Simulation summary

[HSE06 hybrid DFT] N_O near the a-HfO2/a-InGaZn4O7 interface, at a depth of 5.5 Å in amorphous HfO2 from interface 2, 4-fold coordinated by Hf (remark: one site in one model; this method missed its lab check): isotropic hyperfine coupling constant A_iso of the 14N nucleus with the most spin density, charge state +4 = 39.8 MHz
[HSE06 hybrid DFT] V_O with NH added near the interface of o-HfO2(100) on a-SiO2, located 0.3 Å inside the orthorhombic HfO2 layer from interface 1 (remark: one site in one model; the passivant doesn't stay bonded at the defect; its depth differs with its charge; this method missed its lab check): isotropic hyperfine coupling constant A_iso of the 14N nucleus with the most spin density, charge state +3 = 30.6 MHz
[HSE06 hybrid DFT] O vacancy with added N near the amorphous SiO2/amorphous InGaZnO4 interface (model 2), a-SiO2 side of interface 2, d = 0.5 Å (remark: one site in one model; this method missed its lab check): isotropic hyperfine coupling constant A_iso of the 14N nucleus with the most spin density, charge state +4 = 30.6 MHz